First-principles data

- (001)-oriented ordered Mg₀.₆Hg₀.₄Se surface (C2): r2SCAN+rVV10 surface energy 0.57 J/m2
- Nb5P4 (I4/m), (110) surface: r2SCAN surface energy 1.00 J/m2
- BaAuGa (P213), (100) surface: r2SCAN surface energy 0.77 J/m2
- (130)-oriented Ti₄CN₂ surface (Cmcm): r2SCAN surface energy 2.05 J/m2
- (311)-oriented Zr₃Cu₂Zn surface (Fd3̄m): r2SCAN surface energy 1.84 J/m2
- (112)-oriented Ta₂Mo₃ surface (I4/mmm): r2SCAN+rVV10 surface energy 3.55 J/m2
- (101)-oriented Sc₅GeS₅ surface (C2/m): r2SCAN surface energy 0.69 J/m2
- (100)-oriented ordered Ga₀.₅Al₀.₅P surface (P4̄m2): r2SCAN surface energy 0.98 J/m2